First-principles data

With rev-vdW-DF2, we obtain for the band of the Si-O stretch of O bonded to B and Si (mixed with the B-Cl stretch of Cl bonded to B; one mode per cell) at the reacting site after the step O-SiMe3* + BCl3 → O-BCl2* + SiMe3Cl (earlier: SiMe3(NMe2) binds at O-H and loses NMe2 as HNMe2) on low-cristobalite SiO₂(101) (single-silanol coverage: 4.9 nm⁻²) (computational cell 1.6 nm² in area) (remark: such values missed their lab check in r2SCAN+rVV10; the product may have lower forms) a harmonic wavenumber of 837 cm-1.